DFT results

MgV8O20 (#6) by r²SCAN+rVV10 -> formation energy -2.56 eV/atom
Mg3B2N4 (#68) by r2SCAN -> formation energy -1.08 eV/atom